Simulation summary

At the ωB97M-V//ωB97X-D3(BJ) level, the gas-phase dissociation Mg(iPr-amd)⁺ → Mg⁺ + iPr-amd (iPr-amd: N,N'-diisopropylacetamidinato) (remark: not checked against measurements) shows a reaction energy for dissociation at 0 K of 4.43 eV.
According to transition-state theory on r²SCAN+rVV10, the reaction [C4H7O]* + Ru(tmm)(CO)3 → [C4H7O]Ru(tmm)(CO)2* + CO (Ru(tmm)(CO)3 = tricarbonyl(trimethylenemethane)ruthenium) at a full inhibitor layer of butanal (bound by butanal → C4H7O* + ½ H2; 4.0 per nm²) on W (110), bare (lateral cell area 1.48 nm², under 10 Pa of gas) (remark: not checked against measurements; from a constrained structure, not a true saddle; with estimated vibrations) has a log10 of the prefactor of the reaction from the adsorbed state in s⁻¹ at 250 °C of 10.3 and a log10 of the rate constant from the adsorbed state in s⁻¹ at 250 °C of -17.2.